Q: What does r²SCAN give for the Co$_{3}$NiAlSi$_{3}$(01$\bar{1}$) surface (space group #1) (nonmagnetic calculation)?
A: The surface formation energy is 2.2 J m⁻².

Task: estimate the r²SCAN result for the Be$_{4}$Ga$_{2}$Ge$_{3}$SiN$_{10}$(130) surface (space group #5).
Answer: surface formation energy 2.9 J m⁻²

Q: What does r2SCAN+rVV10 give for the rock salt PbS(311) surface?
A: The surface formation energy is 0.5 J m⁻².

Q: What does r²SCAN give for the (100) surface of Rb2NiAs2 (space group Cmcm) (no spin) (remark: perhaps lowered by a distortion)?
A: The surface formation energy is 0.3 J m⁻².